First-principles data

SevenNet-l3i5+D3(BJ) (machine-learned potential) run on CaZnSbH (space group R3m) finished: V/N = 20.4 Å^3/atom
PBEsol run on Fe7B3 (space group P63mc), C substituting for B, 1 in 12 finished: near-Fermi-level density of states (DOS, window half-width ≈ 0.4 eV) = 0.884 states/eV per atom, spin polarisation near the Fermi level = -10.62 %, total spin magnetic moment of the cell = 47.27 μB, largest local magnetic moment (spin contribution) = 1.843 μB
r²SCAN run on Ta4N5 (space group I4/m), (100) surface, 10.2 Å film finished: work function Φ = 2.99 eV
GAM run on Mo4Co3 (space group P6/mmm), V substituting for Mo (14-fold site), 6.25% V finished: near-Fermi-level density of states (DOS, window half-width ≈ 0.4 eV) = 1.192 states/eV per atom